[r²SCAN] amorphous In-Ga-Zn oxide (In:Ga:Zn = 1:3:2), Ga atom (bonded to 4 O; 3.41 Å from the defect) at an O vacancy (charge +2; the missing O was bonded to 1 In, 2 Ga and 1 Zn; nearest metals In at 2.1 Å, Zn at 2.3 Å, Ga at 2.4 Å, Ga at 2.4 Å and In at 2.8 Å) (remark: not checked against measurements; a learned potential made the glass; without the cell's charged background, about 0.2 eV higher per unit of positive charge; with the core hole its sign may differ): initial-state Ga 1s binding-energy shift (relative to its element's mean in the defect-free film) = -0.11 eV, initial-state Ga 1s binding-energy shift (relative to the same atom without the defect) = 0.18 eV
[r²SCAN on HSE06 geometries] α-germanium, nearest-neighbor V_{Ge}–F_{i} pair, at the measured lattice, charge -1, spin 1, about Cs symmetry, nucleus: Ge with 4 Ge at 2.45 Å, 2.45 Å from the atom with the most spin, mean of 2 alike (remark: the ground state is unsure; probably depends on the cell's size): net spin on the atom (in its Voronoi cell) = 0.046 electrons